Simulation summary

| formula | symmetry | system | theory | remark | formation energy relative to that of another arrangement of the same pair [eV] | ΔEf relative to the most stable C site (Ti-rich limit set by E_f = 0 for a native defect) [eV] | ΔEf relative to the most stable C site (Si-rich limit set by E_f = 0 for a native defect) [eV] | formation energy relative to the most stable C site, at the midpoint of the chemical potential range [eV] |
|---|---|---|---|---|---|---|---|---|
| titanium disilicide (TiSi2) | Cmcm, orthorhombic | C at an interstitial site next to a Ti monovacancy (C_i–V_Ti), in a hole beside the vacant site | DFT-PBEsol | not checked against measurements | -0.08 | 3.02 | 0.00 | 1.13 |